Simulation summary

crystal, space group, functional, result
Cs3Ag2PuCl9, P-3m1, r²SCAN+U, Ag-4d N(EF) per eV per Ag atom 0.66; Pu-6d N(EF) per eV per Pu atom 0.027; Pu-5f N(EF) per eV per Pu atom 2.41; Cl-3p N(EF) per eV per Cl atom 0.20
CrB-type HfAl, Cmcm, DFT (r2SCAN), Hf-5d N(EF) per eV per Hf atom 0.79; Al-3p N(EF) per eV per Al atom 0.16